{"compound": "InB4P4Sb", "space_group": "I-4", "method": "r2SCAN", "formation energy [eV/atom]": -0.12}
{"compound": "hexagonal CsBrF2", "space_group": "P63/mmc", "method": "PBEsol", "calculated lowest direct bandgap [eV]": 3.088}
{"compound": "orthorhombic V3Al", "space_group": "Cmmm", "method": "PBEsol", "total EPC strength λ": 0.789, "electronic MFP λe (T = 300 K) [nm]": 2.312}
{"compound": "orthorhombic Ag2ScF5", "space_group": "Immm", "system": "at 6 GPa", "method": "r²SCAN+D3(BJ)-ATM", "remark": "without LO-TO splitting", "highest optical phonon frequency at Γ [1/cm]": 563}
{"compound": "orthorhombic LaTi2Ir2", "space_group": "Fmmm", "method": "r2SCAN", "length of lattice vector a [Å]": 6.076, "unit-cell edge length b [Å]": 6.091, "unit-cell parameter c [Å]": 10.83, "theoretical density [g/cm³]": 10.26, "⟨dNN⟩ [Å]": 2.702, "average distance from Ir to its 5 nearest neighbors [Å]": 2.575}
{"compound": "monoclinic CdTlGaSe2Te2", "space_group": "C2", "method": "MACE-MPA-0 (machine-learned potential)", "formation energy [eV/atom]": -0.39}
{"compound": "monoclinic SiGe5P6", "space_group": "Cm", "method": "rMS-RPBEl", "remark": "doubtful: it includes the strain energy of another functional's geometry", "formation energy [eV/atom]": -0.01}
{"compound": "monoclinic NaAlSe2", "space_group": "C2", "system": "-2.4% uniaxial strain along [010]", "method": "PBEsol", "εs": 4.8}